rhombohedral SrAl₂Sb₂O₇ (R32); r2SCAN+rVV10; bulk modulus 67 GPa
orthorhombic HfPtZn₂ (Cmcm); r2SCAN meta-GGA; density 12.94 g/cm³; energy above competing phases 18 meV/atom; cohesive energy 4.42 eV/atom; states at Fermi level 0.28 per eV per atom
monoclinic Ba₁₅MgZr₁₂Ti₄O₄₈ (Cm); r2SCANh; energy of formation -3.53 eV per atom
tetragonal Ca₂PbSnTe₄ (P4/mmm); HSE06 hybrid DFT; computed least direct gap 0.75 eV
LaYSiO4(CN2) (P21/c); DD-r2SCANH with spin-orbit coupling; excess of the least direct gap over the band gap by DD-r2SCANH 0.05 eV
tetragonal Ti₂GeO₆ (P4₂/mnm), (110) surface plane; r2SCAN meta-GGA; ionization potential 7.90 eV
Mn3Co3Ga2 (Pmmm); r2SCAN meta-GGA; root-mean-square Fermi velocity 3.68 10⁵ m/s; plasma frequency along a 4.20 eV; plasma frequency along b 3.84 eV; plasma frequency along c 3.79 eV
palmierite-type Ba₃Nb₂O₈ (R-3m), (10-11) surface plane; r2SCAN meta-GGA (remark: about 1.4 eV more on a face of like energy; the crystal distorts in a learned potential); semilocal electron affinity -0.22 eV; semilocal ionisation energy 5.05 eV